DFT results

formula, symmetry, theory, remark, net spin moment [μ_B/atom]
La2RhAsTe, #194, DFT (PBE), -, 0.00
tungsten diphosphide, #36, DFT (PBE), -, 0.00
KCu3S2, #12, DFT (r2SCAN), -, 0.00
PbCuF7, #74, DFT (PBE), -, 0.00
FeCo2Ir2, #166, DFT (r2SCAN), -, 0.19
ScUO4, #14, DFT (r2SCAN), -, 0.00
Cs2AgNiF6, #12, r2SCAN+U, -, 0.10
CuTcOCl3, #59, r2SCAN+rVV10, the magnetic order is undecided, 0.00
Co3AlS8, R-3, DFT (r2SCAN), -, 0.33
RbLuMg3Se5, #186, DFT (r2SCAN), -, 0.00
Na3Tl2Bi3, Cmcm, r2SCAN+rVV10, -, 0.00
Mn4AsCl5, #12, r2SCAN+U+rVV10, -, 0.00
RuReO4, #12, DFT (r2SCAN), -, 0.00
Lu3S4, #220, DFT (PBE), -, 0.00
NaIrO3, #148, r2SCAN+rVV10, -, 0.00
Ti3Ni20Si6, Fm-3m, DFT (r2SCAN), -, 0.00
Nb2V2O7F5, P1, PBE+U, the magnetic order is undecided, 0.06
Li5Cu2Al, #99, DFT (PBE), -, 0.00
BaFe2OSe2, #123, DFT (r2SCAN), -, 0.00
MnCrI5, I-4, r2SCAN+U, -, 1.14
NpCo2Al, #225, DFT (r2SCAN), -, 0.35
NaScAs2O7, C2, DFT (r2SCAN), -, 0.00
Cs3Sb2I6Cl3, #164, HSEsol, -, 0.00
Mg2MnWO6, #146, r2SCAN+U, -, 0.00